First-principles data

hybrid DFT (HSE06) gives V_O defect in the interface region of a-Al2O3 on a-InGaZnO4 (at a depth of 1.5 Å in amorphous InGaZnO4 from interface 1) (remark: one site in one model; shallow levels aren't counted; a nearby site is lower; a lower state of another sort isn't counted; a lower structure may be missing) a lowest-formation-energy charge state across the whole amorphous InGaZnO4 band gap of 2 e. DFT (r2SCAN) predicts that V_O with added F near the a-HfO2/a-InGaZnO4 interface (at a depth of 1.1 Å in amorphous HfO2 from interface 1) (remark: one site in one model; shallow levels aren't counted; includes a wider rearrangement of the stack) has a lowest-formation-energy charge state across the whole amorphous InGaZnO4 band gap of 1 e.